Q: What does r²SCAN give for a neutral Al vacancy defect (site 3 of 3) in Al4Cu2CoIr (space group #35) (32-atom simulation cell)?
A: The near-Fermi-level density of states (DOS, window half-width ≈ 0.4 eV) is 0.257 states/eV per atom.

Q: What does LDA give for AlInS3 (space group #148)?
A: The calculated widest DOS gap near the Fermi level E_F is 1.414 eV and the calculated energy gap between occupied and unoccupied states is 1.414 eV.